Calculated properties

At the DFT-r2SCAN level, a cerium dopant on a zirconium site (Ce_{Zr}) in ordered Hf0.5Zr0.5O2 (Cmmm) (remark: this charge state isn't settled) shows a nearest-neighbour Ce–O distance, charge state +1 of 2.16 Å and an off-centre displacement of the Ce atom at charge +1 of 0.18 Å.
According to DD-RSH-CAM, Ce on Mg's site in MgZnO2 (Pmc21) (an ordered alloy) has a nearest-neighbour Ce–O distance, charge state +2 of 2.07 Å, an off-centre displacement of the Ce atom at charge +2 of 0.11 Å, a nearest-neighbour Ce–O distance, charge state +1 of 2.22 Å and an off-centre displacement of the Ce atom at charge +1 of 0.06 Å.
According to DD-RSH-CAM, a cerium dopant on an aluminum site (Ce_{Al}) in YAG (YAG) (Ia-3d) (at the 16a Wyckoff position with 6 O nearest neighbours, average distance 1.92 Å) has a nearest-neighbour Ce–O distance, charge state +1 of 2.17 Å, an off-centre displacement of the Ce atom at charge +1 of 0.00 Å, a nearest-neighbour Ce–O distance, charge state 0 of 2.27 Å, an off-centre displacement of the Ce atom at charge 0 of 0.00 Å, a nearest-neighbour Ce–O distance, charge state -1 of 2.27 Å and an off-centre displacement of the Ce atom at charge -1 of 0.08 Å.